Computed values

La2SeF4 [No. 166]
functional: r2SCAN
highest polar longitudinal frequency: 426 cm-1

Ba2P2TeO9 [No. 2]
functional: r2SCAN
highest polar longitudinal frequency: 1173 cm-1

Sr3Al3NbSi2O14 [No. 150]
functional: r2SCAN
highest polar longitudinal frequency: 1049 cm-1

CrW2Se2S4 [No. 160]
functional: PBEsol+U
highest polar longitudinal frequency: 407 cm-1

La2Pd2O5 [P42/m]
functional: r2SCAN
highest polar longitudinal frequency: 592 cm-1

Y6NbO12 [R-3]
functional: r²SCAN and PBEsol
highest polar longitudinal frequency: 576 cm-1

sodium indium tungsten oxide NaInW2O8 [No. 13]
functional: r2SCAN
highest polar longitudinal frequency: 990 cm-1

B-type Sc2O3 [No. 12]
functional: r2SCAN
highest polar longitudinal frequency: 739 cm-1